{"formula": "3C-SiC (F-43m) with As on 6.25% of the C sites (3.0×10²¹ cm⁻³)", "case": "periodic array of neutral dopants, at the undoped r2SCAN lattice, no spin-orbit coupling", "xc": "LAK on r²SCAN geometries", "remark": "not checked against measurements", "energy shift upon doping of the lowest component of the split valence band maximum [eV]": -0.951, "spectral weight in the lowest-energy level arising from valence band edge splitting [%]": 13, "shift caused by doping in the second lowest of the levels split from the top of the valence band [eV]": 0.153, "spectral weight of the second-lowest VBM-derived level [%]": 84}
{"formula": "3C-SiC (F-43m) with N on 3.7% of the Si sites (1.8×10²¹ cm⁻³)", "case": "periodic array of neutral dopants, at the undoped r2SCAN lattice, site symmetry 3m, no spin-orbit coupling", "xc": "r2SCAN meta-GGA", "remark": "not checked against measurements; the valence band edge is ill-defined", "majority-spin VB edge shift (doped − undoped), lowest split level [eV]": -0.027, "share of the majority-spin VBM spectral weight carried by the lowest split level [%]": 64, "dopant-induced shift ΔE of the second-lowest sublevel of the majority-spin valence-band edge [eV]": 0.190, "majority-spin spectral weight carried by the second-lowest level arising from the splitting of the valence band maximum (VBM) [%]": 18, "shift on doping of the third-lowest level into which the valence band edge splits (majority spin) [eV]": 0.599, "spectral weight of the third-lowest level into which the valence band edge splits (majority spin) [%]": 9}
{"formula": "β-Ga2O3:S (C2/m) with [S] = 3.2×10²¹ cm⁻³ (5.56% of the O sites)", "case": "periodic array of neutral dopants, site beside 3 Ga (1 of them tetrahedral), at the undoped r2SCAN lattice, no spin-orbit coupling", "xc": "r2SCAN meta-GGA", "remark": "not checked against measurements; the valence band edge is ill-defined", "energy shift upon doping of the lowest component of the split valence band maximum [eV]": -0.252, "spectral weight in the lowest-energy level arising from valence band edge splitting [%]": 40, "shift caused by doping in the second lowest of the levels split from the top of the valence band [eV]": -0.177, "spectral weight of the second-lowest VBM-derived level [%]": 9, "shift on doping of the third-lowest level into which the valence band edge splits [eV]": 0.650, "spectral weight of the third-lowest level into which the valence band edge splits [%]": 37}
{"formula": "Ia-3 In2O3 containing 1.9×10²¹ Al atoms/cm³ in place of 6.25% of the In atoms", "case": "periodically repeated neutral dopants, site with 6 O neighbors and point symmetry -3, r2SCAN lattice constants of the pristine host, no SOC", "xc": "HSE06 on r²SCAN geometries", "remark": "not checked against measurements; another form is close in energy, and other methods may prefer it", "energy shift upon doping of the lowest component of the split valence band maximum [eV]": -0.057, "spectral weight in the lowest-energy level arising from valence band edge splitting [%]": 9, "shift caused by doping in the second lowest of the levels split from the top of the valence band [eV]": 0.083, "spectral weight of the second-lowest VBM-derived level [%]": 74}
{"formula": "3C-SiC (F-43m) with Ga on 3.12% of the Si sites (1.5×10²¹ cm⁻³)", "case": "periodic array of neutral dopants, at the undoped r2SCAN lattice, no spin-orbit coupling", "xc": "LAK on r²SCAN geometries", "remark": "not checked against measurements", "energy shift upon doping of the lowest component of the split valence band maximum [eV]": -0.574, "spectral weight in the lowest-energy level arising from valence band edge splitting [%]": 11, "shift caused by doping in the second lowest of the levels split from the top of the valence band [eV]": 0.147, "spectral weight of the second-lowest VBM-derived level [%]": 87}
{"formula": "Ge:Tl (Fd-3m, [Tl] = 6.8×10²⁰ cm⁻³, 1.56% of Ge sites)", "case": "periodic arrangement of neutral dopant atoms, undoped bulk r2SCAN cell dimensions, without spin-orbit coupling, E_CBM evaluated at L", "xc": "TASK on r²SCAN geometries", "remark": "not checked against measurements", "energy shift upon doping of the lowest component of the split valence band maximum [eV]": -0.952, "spectral weight in the lowest-energy level arising from valence band edge splitting [%]": 8, "shift caused by doping in the second lowest of the levels split from the top of the valence band [eV]": 0.177, "spectral weight of the second-lowest VBM-derived level [%]": 91}
{"formula": "cubic SiC (3C, F-43m) doped with 7.6×10²⁰ cm⁻³ Sn (1.56% of the C sites)", "case": "periodically repeated neutral dopants, lattice constants fixed at the undoped r2SCAN values, no SOC", "xc": "LAK on r²SCAN geometries", "remark": "not checked against measurements", "energy shift upon doping of the lowest component of the split valence band maximum [eV]": -0.132, "spectral weight in the lowest-energy level arising from valence band edge splitting [%]": 83, "shift caused by doping in the second lowest of the levels split from the top of the valence band [eV]": 1.096, "spectral weight of the second-lowest VBM-derived level [%]": 13}
{"formula": "Si-site-doped SiGe (F-43m) with 7.3×10²⁰ In atoms per cm³ (3.12% of that sublattice)", "case": "atomically ordered alloy, neutral dopants on a regular lattice, r2SCAN cell of the dopant-free crystal, SOC off", "xc": "r2SCAN meta-GGA", "remark": "not checked against measurements", "energy shift upon doping of the lowest component of the split valence band maximum [eV]": -0.782, "spectral weight in the lowest-energy level arising from valence band edge splitting [%]": 10, "shift caused by doping in the second lowest of the levels split from the top of the valence band [eV]": 0.164, "spectral weight of the second-lowest VBM-derived level [%]": 89}
{"formula": "Si:Tl (Fd-3m, [Tl] = 7.7×10²⁰ cm⁻³, 1.56% of Si sites)", "case": "periodically repeated neutral dopants, lattice constants fixed at the undoped r2SCAN values, no SOC", "xc": "r2SCAN meta-GGA", "remark": "not checked against measurements", "energy shift upon doping of the lowest component of the split valence band maximum [eV]": -0.606, "spectral weight in the lowest-energy level arising from valence band edge splitting [%]": 19, "shift caused by doping in the second lowest of the levels split from the top of the valence band [eV]": 0.237, "spectral weight of the second-lowest VBM-derived level [%]": 78}
{"formula": "cubic SiC (3C, F-43m) doped with 4.5×10²⁰ cm⁻³ Ga (0.926% of the Si sites)", "case": "periodically repeated neutral dopants, lattice constants fixed at the undoped r2SCAN values, no SOC", "xc": "LAK on r²SCAN geometries", "remark": "not checked against measurements", "energy shift upon doping of the lowest component of the split valence band maximum [eV]": -0.206, "spectral weight in the lowest-energy level arising from valence band edge splitting [%]": 17, "shift caused by doping in the second lowest of the levels split from the top of the valence band [eV]": 0.078, "spectral weight of the second-lowest VBM-derived level [%]": 82}
{"formula": "c-Ge (Fd-3m) containing 1.4×10²¹ Tl atoms per cm³ on lattice sites (3.12 at.%)", "case": "periodic arrangement of neutral dopant atoms, undoped bulk r2SCAN cell dimensions, without spin-orbit coupling, E_CBM evaluated at L", "xc": "HSE06 on r²SCAN geometries", "remark": "not checked against measurements", "energy shift upon doping of the lowest component of the split valence band maximum [eV]": -1.061, "spectral weight in the lowest-energy level arising from valence band edge splitting [%]": 9, "shift caused by doping in the second lowest of the levels split from the top of the valence band [eV]": 0.270, "spectral weight of the second-lowest VBM-derived level [%]": 89}
{"formula": "Si3Ge:In (P-4m2, 4.17% of Si sites, [In] = 1.5×10²¹ cm⁻³)", "case": "ordered alloy, periodic array of neutral dopants, site beside 2 Si and 2 Ge, at the undoped r2SCAN lattice, site symmetry mm2, no spin-orbit coupling", "xc": "HSE06 on r²SCAN geometries", "remark": "not checked against measurements; another form is close in energy, and other methods may prefer it", "energy shift upon doping of the lowest component of the split valence band maximum [eV]": 0.261, "spectral weight in the lowest-energy level arising from valence band edge splitting [%]": 43, "shift caused by doping in the second lowest of the levels split from the top of the valence band [eV]": 0.329, "spectral weight of the second-lowest VBM-derived level [%]": 42}